Simulation summary

harmonic transition-state theory on optB88-vdW//rev-vdW-DF2 run on the reaction CH3CC* → CH3C* + C* on Ir(111) (remark: the same calculation in rev-vdW-DF2 missed its lab check on barriers; the saddle has no imaginary mode on a rigid slab; the barrier may be too low, as DFT didn't follow the whole path) finished: log10 of the forward rate constant in s⁻¹ (200 °C) = 5.0, log10 of the forward rate constant in s⁻¹ (300 °C) = 6.4, log10 of the forward rate constant in s⁻¹ (400 °C) = 7.3, log10 of the backward rate constant in s⁻¹ (300 °C, per site at unit coverages) = 0.4
ωB97X-D3(BJ) run on gas-phase Pt(CH2CHCH2)2···Zn(C2H5)2 adduct formed prior to ligand exchange to Pt(CH2CHCH2)(C2H5) and Zn(CH2CHCH2)(C2H5), total electron spin 0 finished: Pt-C distance (bond that the reaction breaks) = 2.13 Å, Pt-C Mayer bond order (bond that the reaction breaks) = 1.80, Zn-C distance (bond that the reaction breaks) = 1.97 Å, Zn-C Mayer bond order (bond that the reaction breaks) = 0.96, Pt-C distance (bond that the reaction forms) = 3.53 Å, Pt-C Mayer bond order (bond that the reaction forms) = 0.00